Calculated properties

crystal & space group & system & functional & remark & result \\
\hline
corundum (Al$_{2}$O$_{3}$) & - & H$_{i}$ center, in its lowest form at each charge & DFT-r2SCAN & not checked against measurements & relaxation volume (charge -1, Fermi level at the valence band top) 5.3 Å³; relaxation volume (charge -1, Fermi level at the conduction band bottom) -2.7 Å³; slope of the formation energy with tensile biaxial strain in the (001) plane (charge -1, Fermi level at the valence band top) -362 meV/%; slope of the formation energy with tensile strain under uniaxial stress along [100] (charge -1, Fermi level at the valence band top) -128 meV/% \\
HfC & Fm-3m & interstitial H, most stable site, H next to 1 C & DFT-r2SCAN & rough, from a coarse k-mesh & relaxation volume 2.7 Å³ \\
m-ZrO$_{2}$ & - & Nb$_{Zr}$ center, in its lowest form at each charge & DFT-r2SCAN & not checked against measurements & relaxation volume (charge 0) -1.7 Å³ \\
zircon-type HfSiO$_{4}$ & - & V$_{Hf}$-V$_{O}$, in its lowest form at each charge & DFT-r2SCAN & not checked against measurements & relaxation volume (charge -3, Fermi level at the valence band top) 8.2 Å³; relaxation volume (charge -3, Fermi level at the conduction band bottom) -3.7 Å³ \\
θ-TaN & - & Fe$_{Ta}$ center & DFT-r2SCAN & not checked against measurements & relaxation volume -2.7 Å³; local moment on the solute 2.9 μB; change in the total moment from the defect 3.0 μB; slope of the formation energy with tensile biaxial strain in the (001) plane 32 meV/%; slope of the formation energy with tensile strain under uniaxial stress along [100] 11 meV/% \\
low quartz (SiO$_{2}$) & - & Pd$_{Si}$ center, in its lowest form at each charge & DFT-r2SCAN & not checked against measurements & relaxation volume (charge -1, Fermi level at the valence band top) 15.9 Å³; relaxation volume (charge -1, Fermi level at the conduction band bottom) 0.9 Å³ \\
Mo3Si & Pm-3n & interstitial O, most stable site, O next to 1 Si and 3 Mo & DFT-r2SCAN & rough, from a coarse k-mesh & relaxation volume 10.0 Å³ \\
Al$_{3}$Sc & No. 221 & W$_{Sc}$ center & DFT-r2SCAN & - & relaxation volume (216-site supercell) -11.3 Å³; distance from the defect atom to the nearest Al atom 2.84 Å; Bader charge of the W defect atom -2.51 e \\
beta-Ga$_{2}$O$_{3}$ & No. 12 & V$_{O}$ center, in its lowest form at each charge & DFT-HSE06 & not checked against measurements & relaxation volume (charge 0) -2.4 Å³; slope of the formation energy with tensile biaxial strain in the (001) plane (charge 0) 83 meV/%; slope of the formation energy with tensile strain under uniaxial stress along [100] (charge 0) -44 meV/% \\
InGaZnO$_{4}$ & No. 10 & N$_{O}$-V$_{O}$, with its cations ordered, in its lowest form at each charge & DFT-HSE06 & not checked against measurements & relaxation volume (charge -1, Fermi level at the valence band top) -3.6 Å³; relaxation volume (charge -1, Fermi level at the conduction band bottom) -7.3 Å³; slope of the formation energy with tensile biaxial strain in the (001) plane (charge -1, Fermi level at the valence band top) 37 meV/%; slope of the formation energy with tensile strain under uniaxial stress along [100] (charge -1, Fermi level at the valence band top) 25 meV/% \\
3C-SiC & No. 216 & Ag$_{i}$ center, in the lowest form on its migration path & DFT-r2SCAN & a rival form or path lies close; not checked against measurements & relaxation volume (charge +1, Fermi level at the valence band top) 20.1 Å³; relaxation volume (charge +1, Fermi level at the conduction band bottom) 19.6 Å³ \\
CoSi$_{2}$ & No. 225 & Rh$_{i}$ center & DFT-r2SCAN & - & relaxation volume (192-site supercell) 9.1 Å³; distance from the defect atom to the nearest Si atom 2.46 Å; Bader charge of the Rh defect atom -0.81 e \\
argutite (GeO$_{2}$) & - & Y$_{Ge}$ center, in its lowest form at each charge & DD-r2SCAN & not checked against measurements & relaxation volume (charge +1, Fermi level at the valence band top) 17.3 Å³; relaxation volume (charge +1, Fermi level at the conduction band bottom) 25.6 Å³ \\
Al$_{3}$Ir & No. 194 & Ir substituting for Al and paired with an Al self-interstitial, lowest such form found & DFT-r2SCAN & the crystal distorts easily, so it may depend on the cell; may depend on the cell's size & relaxation volume (144-site supercell) 11.8 Å³ \\
rutile SnO$_{2}$ & - & W$_{Sn}$ center, in its lowest form at each charge & DFT-r2SCAN & not checked against measurements & relaxation volume (charge +2, Fermi level at the valence band top) -4.1 Å³; relaxation volume (charge +2, Fermi level at the conduction band bottom) 13.1 Å³; slope of the formation energy with tensile biaxial strain in the (001) plane (charge +2, Fermi level at the valence band top) 61 meV/%; slope of the formation energy with tensile strain under uniaxial stress along [100] (charge +2, Fermi level at the valence band top) 12 meV/% \\
B4 ZnO & - & Fe$_{Zn}$ center, in its lowest form at each charge & DD-r2SCAN & not checked against measurements & relaxation volume (charge +1, Fermi level at the valence band top) 2.2 Å³; relaxation volume (charge +1, Fermi level at the conduction band bottom) 4.6 Å³; slope of the formation energy with tensile biaxial strain in the (001) plane (charge +1, Fermi level at the valence band top) -38 meV/%; slope of the formation energy with tensile strain under uniaxial stress along [100] (charge +1, Fermi level at the valence band top) -10 meV/% \\
wurtzite AlN & P63mc & Si on Al's site next to a vacancy of Al, in its lowest form at each charge & DFT-r2SCAN & not checked against measurements & relaxation volume (charge -2, Fermi level at the valence band top) 1.5 Å³; relaxation volume (charge -2, Fermi level at the conduction band bottom) -12.0 Å³; slope of the formation energy with tensile biaxial strain in the (001) plane (charge -2, Fermi level at the valence band top) -301 meV/%; slope of the formation energy with tensile strain under uniaxial stress along [100] (charge -2, Fermi level at the valence band top, minimum over orientations) -126 meV/%; slope of the formation energy with tensile strain under uniaxial stress along [100] (charge -2, Fermi level at the valence band top, maximum over orientations) -96 meV/% \\
hexagonal La$_{2}$O$_{3}$ & No. 164 & F$_{O}$-V$_{La}$, in its lowest form at each charge & DD-r2SCAN & not checked against measurements & relaxation volume (charge -4, Fermi level at the valence band top) 12.3 Å³; relaxation volume (charge -4, Fermi level at the conduction band bottom) 10.4 Å³; slope of the formation energy with tensile biaxial strain in the (001) plane (charge -4, Fermi level at the valence band top) -234 meV/%; slope of the formation energy with tensile strain under uniaxial stress along [100] (charge -4, Fermi level at the valence band top, minimum over orientations) -53 meV/%; slope of the formation energy with tensile strain under uniaxial stress along [100] (charge -4, Fermi level at the valence band top, maximum over orientations) -41 meV/% \\
Re2Al & I4/mmm & interstitial Al, Al-Re dumbbell on Re's site, lowest such form found & DFT-r2SCAN & - & relaxation volume (96-site supercell) 19.2 Å³; Bader charge of the interstitial Al atom 1.90 e \\
WSi$_{2}$ & No. 139 & W$_{i}$ center & DFT-r2SCAN & a host atom left its site as it relaxed & relaxation volume (225-site supercell) 29.0 Å³; distance from the defect atom to the nearest Si atom 2.37 Å \\
C & No. 227 & W$_{C}$ center, in its lowest form at each charge & DFT-HSE06 & - & relaxation volume (charge -1, Fermi level at the valence band top) 15.3 Å³; relaxation volume (charge -1, Fermi level at the conduction band bottom) 14.4 Å³; slope of the formation energy with tensile biaxial strain in the (001) plane (charge -1, Fermi level at the valence band top, minimum over orientations) -821 meV/%; slope of the formation energy with tensile biaxial strain in the (001) plane (charge -1, Fermi level at the valence band top, maximum over orientations) -726 meV/%; slope of the formation energy with tensile strain under uniaxial stress along [110] (charge -1, Fermi level at the valence band top, minimum over orientations) -407 meV/%; slope of the formation energy with tensile strain under uniaxial stress along [110] (charge -1, Fermi level at the valence band top, maximum over orientations) -359 meV/% \\
zinc-blende Si$_{0.5}$Ge$_{0.5}$ & - & V$_{Si}$ center, an ordered alloy, in its lowest form at each charge & DFT-HSE06 & the spin is unsure; not checked against measurements & relaxation volume (charge 0) -18.1 Å³; slope of the formation energy with tensile biaxial strain in the (001) plane (charge 0, minimum over orientations) 26 meV/%; slope of the formation energy with tensile biaxial strain in the (001) plane (charge 0, maximum over orientations) 320 meV/%; slope of the formation energy with tensile strain under uniaxial stress along [110] (charge 0, minimum over orientations) 12 meV/%; slope of the formation energy with tensile strain under uniaxial stress along [110] (charge 0, maximum over orientations) 154 meV/% \\
W & No. 229 & Fe$_{W}$ center & DFT-r2SCAN & - & relaxation volume (216-site supercell) -3.1 Å³; distance from the defect atom to the nearest W atom 2.73 Å; Bader charge of the Fe defect atom 0.12 e; local magnetic moment of the Fe defect atom along the cell's 2.74 μB \\
fluorite-type NiSi$_{2}$ & - & B$_{Si}$-V$_{Si}$, in the lowest form on its migration path & DFT-PBEsol & not checked against measurements & relaxation volume -20.8 Å³ \\
TiAl & No. 123 & phosphorus trapped by the titanium vacancy, P next to 7 Ti and 5 Al, one Al atom moved from its own site to a site of Ti & DFT-r2SCAN & run without spin, though r2SCAN would give the crystal moments; rough, from a coarse k-mesh & relaxation volume -6.3 Å³ \\
W$_{5}$Si$_{3}$ & No. 140 & W$_{Si}$ center, the 8h Si site & DFT-r2SCAN & - & relaxation volume (192-site supercell) 6.4 Å³; distance from the defect atom to the nearest W atom 2.55 Å; displacement of the W defect atom from the center of its site 0.15 Å; Bader charge of the W defect atom 0.00 e \\
m-HfO$_{2}$ & - & Ir$_{i}$ center, in its lowest form at each charge & DFT-HSE06 & not checked against measurements & relaxation volume (charge +2, Fermi level at the valence band top) 10.3 Å³; relaxation volume (charge +2, Fermi level at the conduction band bottom) 10.4 Å³ \\
CoSi & No. 198 & Cl substituting for Co in an off-center position & DFT-r2SCAN & - & relaxation volume (216-site supercell) 11.9 Å³; distance from the defect atom to the nearest Co atom 2.16 Å; displacement of the Cl defect atom from the center of its site 0.73 Å; Bader charge of the Cl defect atom -1.00 e \\
B1 MgO & - & V$_{O}$ center, in its lowest form at each charge & DFT-HSE06 & not checked against measurements & relaxation volume (charge +1, Fermi level at the valence band top) 2.6 Å³; relaxation volume (charge +1, Fermi level at the conduction band bottom) 12.9 Å³ \\
MnP-type NiSi & No. 62 & As$_{Si}$-V$_{Si}$, in the lowest form on its migration path & RPBE & not checked against measurements & relaxation volume -0.6 Å³ \\
Rh & No. 225 & Bi$_{Rh}$ center & DFT-r2SCAN & - & relaxation volume (216-site supercell) 9.3 Å³; distance from the defect atom to the nearest Rh atom 2.76 Å; Bader charge of the Bi defect atom 0.68 e \\
PtAl2 & Fm-3m & Pt on Al's site & DFT-r2SCAN & - & relaxation volume (96-site supercell) 0.8 Å³; Bader charge of the antisite Pt atom -0.76 e \\